Calculated properties

pristine bixbyite-type Y₂O₃(111), surface Y atom (bonded to 5 O, and to Cl of the adsorbate; 1.1 Å below the adsorbate-free surface's top heavy atom; Y-O 2.17 to 2.55 Å, Y-adsorbate Cl 2.91 Å) beside reacted HfCl4 (split into Cl3Hf (on O and Y) and Cl (on Y)), θ = 0.52 nm⁻² by r2SCAN ΔSCF on r2SCAN+rVV10 geometries (remark: its lab check passed, but had no case like this; its calibration, in a metal, may not carry over; other products may be lower; less sure for a transition metal in a compound) => Y 3d5/2 BE (vs. E_vac of the adsorbate-free surface, one-point calibration to experiment) 161.49 eV